| Formula | Space group | Method | Result |
|---|---|---|---|
| In5AuLa | P4/mmm, #123 | r²SCAN | interband ε2 (0.5 eV) 93; interband ε2 (0.75 eV) 66; interband ε2 (1 eV) 37; interband ε2 (1.25 eV) 33; interband ε2 (1.5 eV) 33; interband ε2 (2 eV) 22 |
| SnNi6Zr | P4/mmm, #123 | r²SCAN | interband ε2 (3 eV) 16; interband ε2 (5 eV) 6.6 |
| Ir2CoCr | Pmm2, #25 | r²SCAN | interband ε2 (3 eV) 25; interband ε2 (5 eV) 9.1 |
| titanium monoboride (TiB) | Cmcm, #63 | r²SCAN | interband ε2 (3 eV) 16; interband ε2 (5 eV) 9.4 |
| Hf2ZrInB | P4/mmm | r²SCAN | interband ε2 (3 eV) 27; interband ε2 (5 eV) 7.9 |
| NbZrAs | I4/mmm, #139 | r²SCAN | interband ε2 (3 eV) 16; interband ε2 (5 eV) 10 |
| Ni3Co5 | Cmmm, #65 | r²SCAN | interband ε2 (3 eV) 16; interband ε2 (5 eV) 4.0 |
| Au2CuPt3 | P-3m1, #164 | r²SCAN | interband ε2 (3 eV) 10; interband ε2 (5 eV) 5.2 |
| AlAu3Pd3 | Cmmm, #65 | r²SCAN | interband ε2 (0.5 eV) 66; interband ε2 (0.75 eV) 35; interband ε2 (1 eV) 27; interband ε2 (1.25 eV) 21; interband ε2 (1.5 eV) 20; interband ε2 (2 eV) 15 |
| ScMnCu4Al2 | P4/mmm | r²SCAN | interband ε2 (3 eV) 11; interband ε2 (5 eV) 8.9 |
| Zn3Pd4Hf | Pmma, #51 | r²SCAN | interband ε2 (0.5 eV) 74; interband ε2 (0.75 eV) 53; interband ε2 (1 eV) 54; interband ε2 (1.25 eV) 29; interband ε2 (1.5 eV) 20; interband ε2 (2 eV) 13 |
| Zn5Rh6Zr | Cmmm, #65 | r²SCAN | interband ε2 (0.5 eV) 76; interband ε2 (0.75 eV) 36; interband ε2 (1 eV) 25; interband ε2 (1.25 eV) 21; interband ε2 (1.5 eV) 21; interband ε2 (2 eV) 18 |